{"compound": "Sr2Pd4PSb3", "space_group": "P-4m2", "system": "S substituting for P, 1 in 4", "method": "r2SCAN+rVV10+SOC", "density of states within about 0.4 eV of the Fermi level [states/eV per atom]": 0.458}
{"compound": "tetragonal strontium zinc silicide SrZn₄Si₃", "space_group": "P4/mmm, no. 123", "system": "Znᵢ⁰ center, 32-atom supercell", "method": "GGA-PBEsol", "density of states within about 0.4 eV of the Fermi level [states/eV per atom]": 0.221}